| Compound | Symmetry | Method | Electric field gradient (EFG) V$_{zz}$ at antimony nuclei [×10²¹ V/m²] | Sb-site field-gradient asymmetry parameter | Magnitude of the Sb quadrupole coupling constant [MHz] | Highest zero-field quadrupole resonance frequency of the Sb nuclei [MHz] |
|---|---|---|---|---|---|---|
| Zr5Ru6Sb | Immm | r2SCAN meta-GGA | 2.75 | 0.34 | 36.1 | 10.6 |